First-principles data

We ran r2SCAN meta-GGA on Pd2RhMg3Y3 (P-62m, #189) and found that its d_NN(Mg–Rh) is 2.70 angstrom, its d_NN(Mg–Pd) is 2.86 angstrom and its d_NN(Y–Rh) is 3.00 angstrom.

We ran r2SCAN meta-GGA on GaAgP2O7 (P2_1/c, #14) and found that its d_NN(P–O) is 1.49 angstrom, its d_NN(Ga–O) is 1.90 angstrom and its d_NN(Ag–O) is 2.40 angstrom.

When Ce3CuGeS7 (P63) is calculated with r2SCAN meta-GGA, the d_NN(Ge–S) is 2.19 angstrom, the d_NN(Cu–S) is 2.24 angstrom and the d_NN(Ce–S) is 2.85 angstrom.

When half-Heusler PtTiGe is calculated with r2SCAN meta-GGA, the d_NN(Pt–Ge) is 2.58 angstrom and the d_NN(Ti–Pt) is 2.58 angstrom.